Within AM05, GePb7 (space group P-43m) is found to have a density of electronic states g(E) within roughly 0.2 eV on either side of the Fermi level of 0.296 states/eV per atom.